Computed values

Q: What does DFT (r2SCAN) give for a neutral missing hydrogen atom (site 1 of 2) in HfTeH2 (R3m, rhombohedral) (64 atoms per supercell)?
A: The mean outward shift of the defect site's first shell of neighbours is -0.302 Å and the largest shift of a host atom is 0.655 Å.

Q: What does DFT (LDA) give for a bismuth dopant on a tin site in Mn3Sn (P63/mmc, hexagonal) (1 in every 6 substituted)?
A: The density of states within about 0.4 eV of the Fermi level is 1.191 states/eV per atom, the spin polarisation near the Fermi level is 19.27 %, the net spin moment of the cell is 31.8 μB and the largest spin moment on one atom is 1.896 μB.

Q: What does DFT (r2SCAN) give for a hafnium dopant on a zinc site in sphalerite zinc telluride (1 in every 16 substituted)?
A: The lattice constant a is 6.148 Å, the mean distance from the doped site to its 4 nearest neighbours is 2.798 Å and the change in volume per atom is 1.737 %.

Task: estimate the optPBE-vdW result for a neutral magnesium-on-gallium antisite (14-fold site) in MgRu4FeGa2 (P4/mmm, tetragonal) (32 atoms per supercell) (remark: not the ground state).
Answer: density of states within about 0.4 eV of the Fermi level 0.864 states/eV per atom, spin polarisation near the Fermi level 6.04 %, net spin moment of the cell 9.105 μB and largest spin moment on one atom 2.249 μB

Task: estimate the hybrid DFT (HSE06) result for a sulfur dopant on a nitrogen site (next to 1 Hf and 5 Zr) in ordered Hf0.5Zr1.5N (Amm2, orthorhombic) (1 in every 8 substituted).
Answer: substitution energy 1.14 eV

Q: What does DFT (r2SCAN) give for the (110) facet of TaPt2Si3 (Pmc21, orthorhombic) (slab thickness = 10.0 Å)?
A: The mean distance to the nearest neighbour is 2.428 Å, the distance between the film's outermost nuclei is 10.22 Å and the shortest distance between two atoms is 2.356 Å.

Task: estimate the PBEsol+D3(BJ) result for PbCdBr2I2 (C2/m, monoclinic).
Answer: hole mass (harmonic mean over directions) 0.822 m_e

Q: What does revTPSS give for a chlorine dopant on a selenium site (site 1 of 5) in W3MoS3Se5 (P3m1, trigonal) (1 in every 15 substituted)?
A: The computed widest gap near the Fermi level is 0.617 eV and the computed gap between filled and empty levels is 0.000 eV.